Computed values

formula  space group  case  functional  remark  result
hydroxylated hexagonal La<sub>2</sub>O<sub>3</sub>(0001) surface with 10.0 OH/nm²  -  band of the antisymmetric La-O stretch of O bonded to three La and Si (mixed with the skeletal bend at Si bonded to three C and O; skeletal bend at La bonded to six O; one mode per cell) at the reacting site after the step O-H* + SiMe3(NMe2) → O-SiMe3* + HNMe2, 1.2 nm² cell  GGA-PBEsol  one of several forms of this termination; the product may have lower forms  mean length of the stretching bonds 2.905 Å
CaMgSi<sub>2</sub>O<sub>6</sub> glass  -  reaction Mg-O + NH3 → Mg-NH2 + H-O of one molecule with one Mg-O bond, at one 2.01 Å bond picked for a low transition state, with the attacked Mg bonded to 4 O, and the leaving O to 1 Si, 2 Mg and 1 Ca at angles of 87°, 113° and 126° to the bond  rev-vdW-DF2 on r2SCAN+rVV10 geometries  not checked against measurements; a learned potential made the glass; other bonds change too; the search is unsure in glasses with a metal  energy of the molecule beside the bond before it reacts (relative to the free gas and the empty glass) -0.35 eV
bare anatase TiO<sub>2</sub>(101) slab  -  ordered monolayer of the carboxylic acid C12H22O2 (R-COOH → RCOO* + H*, R = undec-10-enyl, H* on a surface anion), 5.17 molecules per nm², 2 per cell  BEEF-vdW on rev-vdW-DF2 geometries  this kind of calculation missed its lab check; such changes were mostly too negative  change in work function on coating (the step in the vacuum level, with no band bending) -0.31 eV
(101) face of α-cristobalite (SiO<sub>2</sub>) bearing 4.9 single silanols (≡Si–OH) per square nanometre  -  reaction O-SiHMe2* + H2O → O-SiMe2(OH)* + H2 (co-reactant's ligand exchange; following O-H* + SiH2Me2 → O-SiHMe2* + H2; the grafted Si is bonded to one O of the surface), 1.63 nm² cell  HSE06-D3(BJ)//r2SCAN+rVV10  not checked against measurements  adsorption energy before reaction (negative if bound) -0.65 eV; reaction energy (from the separated reactants to the separated products) -1.29 eV; reaction energy (from the separated reactants to the adsorbed products, before desorption) -1.38 eV; desorption energy of the gaseous product 0.09 eV
H interstitial near the amorphous La<sub>2</sub>O<sub>3</sub>/amorphous HfO<sub>2</sub> interface  -  0.7 Å into the amorphous La2O3 from interface 1, bonded to 1 O at charge +1, bonded to 1 Hf + 2 La at charge -1, Fermi level at the VBM of amorphous La2O3, against H2 molecules  HISS  one site in one model; not converged with the cell's size; not checked against measurements  formation energy (charge -1) 3.82 eV
4H-SiC  P6<sub>3</sub>mc  Ru in an interstitial position, net spin 1 μB at charge +1 and 0 μB at charge 0, in a metastable form at charge 0  DD-r2SCAN  one charge is never the lowest (negative U); a lower electronic state was found; such barriers missed their lab check, and real ones can be far lower  classical capture barrier from the configuration-coordinate curves (electron capture at charge +1) 0.03 eV; Marcus capture barrier (electron capture at charge +1) 0.00 eV; Marcus capture barrier (hole capture at charge 0) 1.50 eV
gas-phase channel e⁻ + MoO<sub>2</sub>Cl<sub>2</sub>·C4H8O → MoO<sub>2</sub>Cl·C4H8O + Cl⁺ + 2 e⁻  -  thf: tetrahydrofuran  r2SCAN-D4//ωB97X-D3(BJ)  not checked against measurements  thermochemical threshold energy at 0 K 16.65 eV
otherwise H-covered Si(110)  -  band of the Si-H stretch of SiH2 bonded to Ge and Si (2 modes per cell) at the reacting site after the step Si2H6(g) → Si2H5* + H* (at two bonded surface atoms (bare Si and bare Ge)), 1.3 nm² cell  GGA-PBEsol  not checked against measurements; the product may have lower forms; rough, from few k-points  infrared intensity (per cell, summed over both in-plane directions) 140 km/mol